compound & case & theory & remark & result \\
\hline
a-SiO$_2$ (1.4 free OH nm⁻²) & etch step (*O)SiF3 + HCl(g) → *OH + SiClF3(g) (HCl breaking the last Si-O back bond; once the site has reacted with 2 HF), at the Si atom initially coordinated to three F at 1.56, 1.57 and 1.58 Å and one O at 1.59 Å, breaking the 1.59 Å bond, 1.45 nm² supercell & r2SCAN+rVV10 & one patch of a glass that a learned potential made; one site of one small amorphous model; the surface is metastable, as it has a lower form & highest occupied level of the slab (before the step, relative to vacuum) -7.97 eV; lowest unoccupied level of the slab (before the step, relative to vacuum) -2.32 eV; change in the cell's outward dipole (at the transition state, from the surface before the step) -0.24 e Å \\
a-Si$_3$N$_4$ with 4.3 NH$_2$/nm² and 4.3 NH/nm² & etch step (*N)2(*NH)Si(NH2) + HCl(g) → (*N)2SiCl(NH2)···*NH2 (HCl adding across the Si-N back bond (to *NH)), reacting Si with initial Si–N 1.71, 1.71, 1.81, 1.85 Å, 1.16 nm² supercell & r2SCAN+rVV10 & one patch of a glass that a learned potential made; one site of one small amorphous model; the surface is metastable, as it has a lower form & highest occupied level of the slab (before the step, relative to vacuum) -4.52 eV; lowest unoccupied level of the slab (before the step, relative to vacuum) -0.78 eV \\